Computed values

| crystal | symmetry | system | method | result |
|---|---|---|---|---|
| MnCo<sub>2</sub>Ga<sub>3</sub> | P4/mmm, No. 123 | ε<sub>biax</sub> = -3.6% in the (110) plane | PBEsol | lowest zone-center optical phonon frequency (negative if imaginary) 106.6 1/cm |
| tungsten trifluoride (WF<sub>3</sub>) | C2/m, No. 12 | ε<sub>biax</sub> = +2.4% in the (001) plane | rVV10 | lowest zone-center optical phonon frequency (negative if imaginary) 169.5 1/cm |
| Ga2AlPAs2 | P3m1 | +1.5% biaxial strain in the (0001) plane | PBEsol | lowest zone-center optical phonon frequency (negative if imaginary) 56.59 1/cm; average κ<sub>L</sub> at 300 K 28.92 W/m-K; lattice thermal conductivity κ<sub>⊥</sub> (normal to c) at 300 K 31.87 W/m-K; κ<sub>L</sub>,c(300 K) 23.03 W/m-K; direction-averaged lattice contribution to the thermal conductivity at 300 K with every element isotopically pure 29.34 W/m-K |
| tetragonal AIS | - | - | CHGNet 0.3.0 (machine-learned potential) | lowest zone-center optical phonon frequency (negative if imaginary) 25.57 1/cm |
| Ti<sub>2</sub>AlAg | P4/mmm, No. 123 | - | MACE-MPA-0 (machine-learned potential) | lowest zone-center optical phonon frequency (negative if imaginary) 138.2 1/cm |
| In<sub>4</sub>BSb<sub>5</sub> | R3m, No. 160 | - | PET-OMat-S (machine-learned potential) | lowest zone-center optical phonon frequency (negative if imaginary) 24.26 1/cm |
| KMg<sub>4</sub>As<sub>3</sub> | R-3m, No. 166 | - | HSE06 | lowest zone-center optical phonon frequency (negative if imaginary) 67.31 1/cm |
| NbRuNiCu | Pmmm, No. 47 | - | HSEsol | lowest zone-center optical phonon frequency (negative if imaginary) 162.2 1/cm |
| SeO2 | C2/c | - | BEEF-vdW | lowest zone-center optical phonon frequency (negative if imaginary) 89.39 1/cm |
| Mo<sub>3</sub>CuAl<sub>2</sub> | P2/m, No. 10 | - | EAM (force field) | lowest zone-center optical phonon frequency (negative if imaginary) -27.67 1/cm |
| Zr<sub>6</sub>In<sub>2</sub>N | Fm-3m, No. 225 | - | PET-OMAD-S (machine-learned potential) | lowest zone-center optical phonon frequency (negative if imaginary) 101.5 1/cm |
| CaCu<sub>4</sub>Bi<sub>2</sub> | R-3m, No. 166 | - | MACE-MPA-0 (machine-learned potential) | lowest zone-center optical phonon frequency (negative if imaginary) 33.26 1/cm |
| BaAu<sub>2</sub>TiTe<sub>4</sub> | I222, No. 23 | - | r2SCAN | lowest zone-center optical phonon frequency (negative if imaginary) 13.13 1/cm |
| ZrZn2Si | P4/mmm | - | HSE06 | lowest zone-center optical phonon frequency (negative if imaginary) 126.1 1/cm |
| trigonal K2RbBr3 | #164 | - | r2SCAN | lowest zone-center optical phonon frequency (negative if imaginary) 53.04 1/cm |
| Ga<sub>2</sub>Sc<sub>2</sub>BN<sub>5</sub> | Imm2, No. 44 | - | HSE06 | lowest zone-center optical phonon frequency (negative if imaginary) -411.0 1/cm |